At the PBEsol ΔSCF on r2SCAN+rVV10 geometries level, a Si atom (in Cl4Si2; bonded to Cl and Si, and to 2 O of the surface) of reacted Si2Cl6 (split into Cl4Si2 (on O) and 2 × Cl (on Hf)) on hydroxyl-covered m-HfO₂(1̄11) with terminal OH at 2.3/nm², bridging OH at 2.3/nm² and H₂O at 2.3/nm² (0.76 nm⁻² coverage) (remark: not checked against measurements; other products may be lower) shows a core-level Si 2p3/2 binding-energy shift (relative to Si bonded to 3 Cl and Si in gaseous Si2Cl6) of -2.03 eV.